formula & symmetry & functional & remark & result \\
\hline
SrCa$_{2}$Ag$_{2}$ & P4/mbm & DFT-r2SCAN & metallic, and in good metals electrons carry most of the heat & Pugh's ductility index (B/G) 2.77; longitudinal sound velocity 3.27 km s⁻¹; transverse acoustic velocity 1.61 km s⁻¹; mean sound velocity v$_{m}$ 1.81 km s⁻¹; Debye characteristic temperature 173 K; minimum lattice thermal conductivity 0.37 W/m·K \\
CuCr2O4H & P-6m2 & r2SCAN+U & - & closest O–H contact distance 1.20 Å; closest Cu–O contact distance 1.84 Å; closest Cr–O contact distance 1.99 Å \\